Q: What does HSE06 on r²SCAN geometries give for an In atom (bonded to 5 O; 3.98 Å from the defect) at interstitial H (charge +1; as a hydroxyl; nearest metals Ga at 2.7 Å, In at 2.8 Å, In at 2.8 Å, In at 2.8 Å and Zn at 2.9 Å) in a-In–Ga–Zn–O with cation ratio In:Ga:Zn = 3:1:2 (remark: such values missed their lab check, which had only other elements; a learned potential made the glass; includes a lasting rearrangement of the glass)?
A: The quadrupole coupling C_Q of ¹¹⁵In is -194 MHz.

Q: What does PBEsol + Boltzmann transport with a constant relaxation time give for Zn2La [Imma] (r²SCAN meta-GGA geometry, axes labelled b, c, a from longest to shortest) (remark: the same calculation in r2SCAN missed its lab check on Hall coefficients for a constant mean free path)?
A: The ordinary weak-field Hall coefficient at 295 K (negative if electron-like) (field along a) is -0.226 ×10⁻¹⁰ m³/C, the ordinary weak-field Hall coefficient at 295 K (negative if electron-like) (field along b) is -5.00 ×10⁻¹⁰ m³/C, the ordinary weak-field Hall coefficient at 295 K (negative if electron-like) (field along c) is 2.33 ×10⁻¹⁰ m³/C and the ordinary weak-field Hall coefficient at 295 K (negative if electron-like) (averaged over directions) is -0.966 ×10⁻¹⁰ m³/C.

Task: estimate the HSE06 on r²SCAN+rVV10 geometries result for a free-standing (112) film of 6 cation layers cut from anatase (I41/amd) TiO2 (with 1 × (O replaced by 2 F) on each face per 29 Å² cell) (remark: not checked against measurements).
Answer: surface energy (mean of both faces, relative to the crystal and free HF and H2O at 0 K) 0.07 J/m², energy change from the bare film (per O replaced by 2 F, taking up HF and giving off H2O, negative if favorable) -1.466 eV, magnitude of the difference between its faces' vacuum levels 0.01 eV and change in ionisation energy from the bare film (from the bulk band edge, mean of both faces) 0.65 eV

Q: What does TASK give for V_O–N complex near the a-HfO2/a-InGa3Zn2O8 interface (at a depth of 0.2 Å in amorphous HfO2 from interface 1) (remark: one site in one model; the glass itself may hold the carrier; the passivant doesn't stay bonded at the defect; includes a wider rearrangement of the stack; the same calculation in HSE06 missed its lab check)?
A: The transition level above valence band of amorphous InGa3Zn2O8 (+4/+3) is 0.98 eV.

Task: estimate the HSE06 on r²SCAN geometries result for an O atom (bonded to 2 In and 1 Ga at 1.84 to 2.12 Å) in a-InGaZnO4 (defect-free, melt-quenched sample 2) (remark: such values missed their lab check; a learned potential made the glass).
Answer: quadrupole coupling C_Q of ¹⁷O 5.47 MHz

Task: estimate the HISS + transition-state theory with r²SCAN prefactors result for an O vacancy in amorphous In-Zn oxide (In:Zn = 1:3) (153-atom sample no. 3) (remark: a learned potential made the glass; not checked against measurements).
Answer: log10 of the defect's diffusivity in cm²/s (charge +2, at 100 °C) -26.4, log10 of the defect's diffusivity in cm²/s (charge +2, at 200 °C) -21.0, log10 of the defect's diffusivity in cm²/s (charge +2, at 300 °C) -17.6 and log10 of the defect's diffusivity in cm²/s (charge +2, at 400 °C) -15.1

Task: estimate the ωB97M-V//r²SCAN+rVV10 result for the reaction hexyne → C6H10* (in which the surface's Si-N bond parts; hexyne = 3-hexyne) on amorphous Si3N4 surface with 4.3 NH2 nm⁻² and 4.3 NH nm⁻² (1.16 nm² of surface per supercell) (remark: not checked against measurements; its edge-sharing tetrahedra may be unusually reactive; one patch of a glass that a learned potential made; the reference surface relaxed to a lower form; the slab has a lower form; the surface rearranged as it relaxed).
Answer: reaction energy (from the separated reactants to the adsorbed products, with the surface annealed) -1.69 eV

Task: estimate the LDA on r²SCAN+rVV10 geometries result for a vacuum-separated ZrO2 (001) slab containing 2 cation layers and constructed from the monoclinic structure (space group P21/c) (each face losing 2 O per 27 Å² and gaining 2 F for every O lost) (remark: not checked against measurements).
Answer: surface energy (mean of both faces, relative to the crystal and free HF and H2O at 0 K) -1.05 J/m², energy relative to the bulk monoclinic (P21/c) phase and free HF and H2O at 0 K -880.8 meV per cation, energy change from the bare film (per O replaced by 2 F, taking up HF and giving off H2O, negative if favorable) -2.548 eV and magnitude of the difference between its faces' vacuum levels 0.00 eV

Task: estimate the binary-encounter-Bethe (BEB) theory on Hartree-Fock orbitals with an ωB97M-V threshold result for gaseous SiEt(NMe2)3 (name: tris(dimethylamino)(ethyl)silane) (remark: not checked against measurements).
Answer: peak total electron-impact ionization cross section 31.5 Å² and electron energy at the peak of the ionization cross section 76 eV

Task: estimate the transition-state theory on optB88-vdW//r²SCAN+rVV10 result for the reaction [C4H7O]* + MoF6 → F* + [C4H7O]MoF5* at a full inhibitor layer of butanal (bound by butanal → C4H7O* + ½ H2; 5.6 per nm²) on clean TiN(100) (lateral cell area 1.78 nm², under 10 Pa of gas) (remark: not checked against measurements; from a constrained structure, not a true saddle; its electronic state is in doubt; other bonds change too; the adsorbed precursor is ionized, so this holds only at about one per cell; the top may be a constrained point on the way into the layer; with estimated vibrations).
Answer: log10 of the net rate per site in s⁻¹, ignoring competing reactions (250 °C) -0.3, log10 of the net rate per site in s⁻¹, ignoring competing reactions (400 °C) 0.5 and log10 of the net rate per site in s⁻¹, ignoring competing reactions (550 °C) -0.2

Q: What does B2GP-PLYP-D3(BJ)//ωB97X-D3(BJ) give for the reaction MoCl5(OH)(g) → MoCl5(g) + OH(g) (remark: not checked against measurements)?
A: The bond dissociation energy at 0 K is 2.18 eV.

Q: What does DFT-HSE06 give for La on Al's site in InAl7N8 [Cm] (an ordered alloy, on the 2a site with 4 N neighbours at a mean 1.91 Å)?
A: The distance from the La atom to its nearest neighbour, N (charge +1) is 2.27 Å, the displacement of the La atom from the lattice site (charge +1) is 0.11 Å, the distance from the La atom to its nearest neighbour, N (charge 0) is 2.27 Å and the displacement of the La atom from the lattice site (charge 0) is 0.05 Å.

Q: What does r²SCAN+rVV10//rev-vdW-DF2 give for *(CH3)3CNH2 → *(CH3)3CNH + *H on Mo3Si(110) (Si-terminated) (remark: not checked against measurements)?
A: The reaction energy (each species adsorbed separately) is 0.08 eV.

Q: What does r²SCAN+rVV10 give for the reaction WCl5 → WCl4* + Cl* at a full inhibitor layer of bis(dimethylamino)dimethylsilane (bound by SiMe2(NMe2)2 → SiC4H12N* + C2H6N*; 1.3 per nm²) on clean (110) surface of tungsten (1.48 nm² of surface per supercell)?
A: The reacting W-Cl distance at the transition state (shorter of two) is 2.93 Å, the reacting W-Cl distance at the transition state (longer of two) is 3.60 Å and the reacting W-W distance at the transition state is 2.90 Å.

Q: What does r²SCAN+rVV10 give for the reaction [C4H10O3P]* + Ru(tmm)(CO)3 → [C4H10O3P]Ru(tmm)(CO)2* + CO (Ru(tmm)(CO)3 = tricarbonyl(trimethylenemethane)ruthenium) at a full inhibitor layer of butylphosphonic acid (bound by BuPO3H2 + OH* → PC4H10O3* + H2O; 3.3 per nm²), less one molecule per cell, on amorphous HfO2 surface bearing 6.7 OH groups per nm² (1.19 nm² of surface per supercell) (remark: an unconfirmed saddle; one patch of a glass that a learned potential made)?
A: The Bader charge of the reacting O atom at the transition state is -1.51 e, the Bader charge of the reacting Ru atom at the transition state is 0.90 e and the Bader charge of the reacting C atom at the transition state is 1.13 e.

Task: estimate the rev-vdW-DF2//r²SCAN+rVV10 result for the etch step (*O)3Si(OCH3) + HF(g) + H2O(g) → (*O)3SiF + CH3OH(g) + H2O(g) (HF replacing OCH3, with H2O as the proton's relay) on SiO2(101) surface in the α-cristobalite phase with a silanol number of 4.9 OH/nm² (single silanols) (simulation box with 1.63 nm² in-plane area) (remark: r2SCAN+rVV10 missed its lab check on barriers).
Answer: activation barrier (from the adsorbed state) 1.17 eV, transition-state energy (relative to the separated reactants) -0.15 eV, reverse barrier (from the adsorbed products) 0.96 eV and overall barrier (largest rise from any state to a later one, desorption included) 1.20 eV

Task: estimate the DFT-r2SCAN result for an O atom (bonded to 4 In at 2.10 to 2.24 Å) in non-crystalline In-Ga oxide of metal composition In:Ga = 3:1 (defect-free, melt-quenched sample 4) (remark: such values missed their lab check; a learned potential made the glass).
Answer: quadrupole coupling C_Q of ¹⁷O -1.97 MHz and field-gradient asymmetry η 0.64

Task: estimate the DD-r²SCAN result for a N vacancy (V_N) in wurtzite AlN [P6_3mc] (net magnetization 0 μB (q = +1), 1 μB (q = 0)) (remark: such values missed their lab check).
Answer: relaxation energy (charge +1, from the geometry of charge 0) 1.00 eV, Huang Rhys factor (charge +1, from the geometry of charge 0) 19, effective phonon energy (charge +1, along the +1/0 configuration coordinate) 46 meV, relaxation energy (charge 0, from the geometry of charge +1) 0.98 eV, Huang Rhys factor (charge 0, from the geometry of charge +1) 18 and effective phonon energy (charge 0, along the +1/0 configuration coordinate) 48 meV

Q: What does scalar-relativistic LDA give for the isolated neutral Cu–Sb diatomic system (collision treated classically, repulsive wall only, lowest state found, as a function of relative translational energy) (remark: not checked against measurements)?
A: The momentum-transfer cross section (at 100 eV) is 4.31 Å², the momentum-transfer cross section (at 300 eV) is 2.80 Å², the momentum-transfer cross section (at 1000 eV) is 1.53 Å² and the momentum-transfer cross section (at 3000 eV) is 0.815 Å².

Task: estimate the rev-vdW-DF2 result for Zn_Cu in Cu(110) (site depth 1.2 Å).
Answer: height of Zn above the clean surface's top atoms -1.05 Å, displacement of Zn from the lattice site 0.11 Å, distance from Zn to the nearest Cu 2.50 Å, Bader charge of Zn 0.21 e and largest displacement of a host atom 0.07 Å

Task: estimate the HSE06 on r²SCAN+rVV10 geometries result for polar orthorhombic (Pca21) HfO2 with Al on 12.5% of the cation sites and Ta on 12.5% of the cation sites (stress-free, one quasi-random Hf24Al4Ta4O64 cell, uniform polarization reversal with oxygen crossing the cation planes, through Pbcm).
Answer: computed band gap (at the transition state) 5.01 eV

Q: What does PBEsol (partly with r²SCAN force constants) + T-matrix and Boltzmann transport give for a Si dopant on a B site (Si_B) in zincblende BP (charge state +1, free-carrier scattering neglected, defect concentration 1 × 10²⁰ cm⁻³) (remark: the same calculation in r2SCAN missed its lab check on dopants that give free carriers)?
A: The mean phonon-defect scattering rate (1.5 THz) is 0.024 ns⁻¹, the mean phonon-defect scattering rate (2 THz) is 0.081 ns⁻¹, the mean phonon-defect scattering rate (3 THz) is 0.48 ns⁻¹, the mean phonon-defect scattering rate (4 THz) is 2.1 ns⁻¹, the mean phonon-defect scattering rate (6 THz) is 79 ns⁻¹ and the mean phonon-defect scattering rate (8 THz) is 99 ns⁻¹.

Q: What does CCSD(T)//PBE0-D3(BJ) give for the gas-phase reaction WF6(thf) → WF6 + THF (thf: tetrahydrofuran)?
A: The bond dissociation enthalpy at 298 K is 17.6 kJ/mol.

Q: What does rev-vdW-DF2 give for SiClOC(CH3)(CHC(CH3)(O)) adsorbed at the Co/Si-terminated (110) face of CoSi2?
A: The shortest bond from adsorbate C to surface Si is 1.93 Å, the shortest bond from adsorbate O to surface Si is 1.69 Å, the shortest bond from adsorbate C to surface Co is 2.16 Å, the shortest bond from adsorbate Si to surface Co is 2.14 Å, the shortest bond from adsorbate Si to surface Si is 2.70 Å and the longest C-C bond length within the adsorbate is 1.53 Å.

Q: What does ωB97M-V//ωB97X-D3(BJ) give for removal of one neutral iodine atom from SiOI⁺ in vacuum to leave SiO⁺ (remark: not checked against measurements)?
A: The dissociation energy at 0 K is 3.14 eV.

Q: What does r²SCAN + Boltzmann transport give for Al/Sc-terminated L12 Al3Sc(100) with a flat, clean surface (1×1 lateral periodicity) (remark: this method missed its lab check on pure metals)?
A: The diffuseness 1 - p of electron scattering (share of drift momentum lost, 0 if specular) is 0.004, the added resistivity times thickness per surface of a thick film is 0.10 μΩ cm nm, the diffuseness 1 - p of electron scattering (share of drift momentum lost, 0 if specular) (before relaxation) is 0.006 and the added resistivity times thickness per surface of a thick film (if it were fully diffuse) is 26.80 μΩ cm nm.

Task: estimate the RPBE//rev-vdW-DF2 result for the Langmuir–Hinshelwood reaction between Mo(NH2)F2* and H* giving Mo(NH2)F* and HF* on Mo/N-terminated beta-Mo2N(001) (remark: this method puts whole depositions too far uphill).
Answer: reaction energy (each species adsorbed separately) 1.37 eV

Task: estimate the optB88-vdW//rev-vdW-DF2 result for the reaction CH2CHCH(CH2)O* → CH2CH(O)CHCH* + H* on Mo(110) (remark: the same calculation in rev-vdW-DF2 missed its lab check).
Answer: activation barrier from the adsorbed reactant 0.48 eV

Q: What does DFT-r2SCAN give for an In atom (bonded to 6 O; 2.67 Å from the defect) at interstitial H (charge +1; as a hydroxyl; nearest metals In at 2.6 Å, In at 2.7 Å, In at 2.9 Å, In at 3.0 Å and In at 3.2 Å) in non-crystalline In-Zn oxide of metal composition In:Zn = 5:1 (remark: such values missed their lab check, which had only other elements; a learned potential made the glass; the sign means little, as η is near 1)?
A: The quadrupole coupling C_Q of ¹¹⁵In is -221 MHz and the field-gradient asymmetry η is 0.92.

Task: estimate the rev-vdW-DF2 result for SiFCH3 on Ni-terminated delta-Ni2Si(100) (axes b < a < c) (remark: this method missed its lab check).
Answer: formation energy (against CH4(g), SiH4(g), HF(g) and H2(g)) -1.95 eV

Q: What does r²SCAN + Boltzmann transport with a constant mean free path give for RuScP [P-62m] (r2SCAN-optimized geometry) (remark: this method missed its lab check; so anisotropic that a polycrystal's value can lie far from the mean)?
A: The apparent carrier density from the size of the mean Hall coefficient at 295 K is 0.402 ×10²² cm⁻³.

Q: What does LAK + Landauer transport give for interstitial N at the Σ7 (321)[-111] symmetric tilt grain boundary in CsCl-type NiAl (3.26 solute atoms/nm²) (remark: the same calculation in r2SCAN missed its lab check on pure metals' clean boundaries; may not be converged)?
A: The specific resistance added to the clean boundary's is 0.524 fΩ m², the specific resistance is 1.31 fΩ m², the mean electron reflection probability is 57.8 % and the Landauer conductance per area is 0.4397 ×10¹⁵ S/m².